| crystal | space group | case | method | result |
|---|---|---|---|---|
| G-phase Al₁₆Ni₇Ti₆ | - | (111) surface plane | r²SCAN | adsorption energy E_ads of H at the r2SCAN level -1.52 eV |
| Ta₂Ti₂C₃ | R-3m | (10-17) surface plane, slab: large | r²SCAN | adsorption energy E_ads of H at the r2SCAN level -1.49 eV; adsorption energy E_ads of Cl at the r2SCAN level -2.78 eV; r²SCAN adsorption energy difference ΔE_H* − ΔE_Cl* 1.29 eV |
| FeB-type ZrSi | - | (210) surface plane | r²SCAN | adsorption energy E_ads of H at the r2SCAN level -0.25 eV |
| HfCoZn | Imma | (101) surface, slab: large | r²SCAN | adsorption energy E_ads of H at the r2SCAN level -1.06 eV; adsorption energy of OH calculated with the r²SCAN functional -2.749 eV; difference in adsorption energy (H minus OH) at the r2SCAN level 1.68 eV |
| Cu₄SrSi | Cmmm | (010) surface plane | r²SCAN | adsorption energy E_ads of H at the r2SCAN level -0.23 eV; adsorption energy of NH₂ calculated with the r²SCAN functional -0.73 eV; difference in adsorption energy (H minus NH₂) at the r2SCAN level 0.50 eV |
| Y₂Te₅ | Cmcm | (010) surface plane | r²SCAN | adsorption energy E_ads of H at the r2SCAN level 1.19 eV |
| CoMg₄Sc₂ | I4/mmm | (001) surface plane, slab: large | r²SCAN | adsorption energy E_ads of H at the r2SCAN level -0.01 eV; adsorption energy of CH₃ calculated with the r²SCAN functional 0.69 eV; difference in adsorption energy (H minus CH₃) at the r2SCAN level -0.70 eV |
| AlNi₁₂VTi₂ | P-6m2 | (0001) surface plane | r²SCAN | adsorption energy E_ads of H at the r2SCAN level -1.05 eV |
| NbThGe | I4/mmm | (001) surface plane | r²SCAN | adsorption energy E_ads of H at the r2SCAN level -0.692 eV |
| CaCu5-type LaNi5 | P6/mmm | (10-10) surface | r²SCAN | adsorption energy E_ads of H at the r2SCAN level -0.99 eV; adsorption energy E_ads of S at the r2SCAN level -3.17 eV; r²SCAN adsorption energy difference ΔE_H* − ΔE_S* 2.19 eV |
| Zr₄SiC₂ | P6₃/mmc | (0001) surface plane, slab: large | r²SCAN | adsorption energy E_ads of H at the r2SCAN level -1.51 eV |
| Pt₃Ac | Pm-3m | (221) surface plane, slab: large | r²SCAN | adsorption energy E_ads of H at the r2SCAN level -0.62 eV |
| CuTiSi | Pnma | (210) surface plane | r²SCAN | adsorption energy E_ads of H at the r2SCAN level -0.58 eV; adsorption energy E_ads of S at the r2SCAN level -2.18 eV; r²SCAN adsorption energy difference ΔE_H* − ΔE_S* 1.59 eV |
| HT-PtTiGe | Pnma | (210) surface plane, slab: large | r²SCAN | adsorption energy E_ads of H at the r2SCAN level -0.46 eV; adsorption energy E_ads of N at the r2SCAN level -1.13 eV; r²SCAN adsorption energy difference ΔE_H* − ΔE_N* 0.668 eV |
| Mn₄SiP | Pnma | (114) surface plane | r²SCAN | adsorption energy E_ads of H at the r2SCAN level -0.92 eV; adsorption energy E_ads of N at the r2SCAN level -1.27 eV; r²SCAN adsorption energy difference ΔE_H* − ΔE_N* 0.355 eV |
| epsilon-Cu₃Sb | Pmmn | (001) surface plane | r²SCAN | adsorption energy E_ads of H at the r2SCAN level -0.444 eV |